Computed values

an O vacancy with added 2 H near the interface of amorphous HfO2 on amorphous InGaZnO4, 0.0 Å into the amorphous HfO2 from interface 1 by TASK (remark: one site in one model; one charge is only metastable; the glass itself may hold the carrier; the passivant doesn't stay bonded at the defect; includes a wider rearrangement of the stack; its depth differs with its charge; the same calculation in HSE06 missed its lab check) -> (+4/+2) charge transition level above the a-InGaZnO₄ VBM 2.71 eV
complex of one oxygen vacancy and 2 hydrogen atoms near the a-Al₂O₃/a-InGaZnO₄ interface, at a depth of 2.4 Å in amorphous InGaZnO₄ from interface 1 by HISS (remark: one site in one model; the glass itself may hold the carrier; the passivant doesn't stay bonded at the defect; a nearby site is lower; a lower state of another sort isn't counted; includes a wider rearrangement of the stack; the same calculation in HSE06 missed its lab check) -> (+4/+2) charge transition level above the a-InGaZnO₄ VBM 2.90 eV
interstitial H atom in the vicinity of the a-SiO₂/a-InGaZnO₄ interface, 6.0 Å from interface 2 in a-InGaZnO₄, bonded to 1 O for q = +1 and to 1 In + 1 Zn for q = -1 by HISS (remark: one site in one model; one charge is only metastable; the glass itself may hold the carrier; not converged with the cell's size; the same calculation in HSE06 missed its lab check) -> (+1/-1) charge transition level above the a-InGaZnO₄ VBM 4.26 eV